According to r2SCAN, β-Ca3N2 has an electron density-of-states effective mass of 0.31 m_0, a CB effective density of states at 300 K of 4.2e+18 per cm³, an E_CB2 − E_CB1 of 1.97 eV, a hole effective mass m_h* of 2.4 m_0, a hole density-of-states effective mass of 8.2 m_0 and a 300 K effective density of valence-band states N_V of 5.9e+20 per cm³.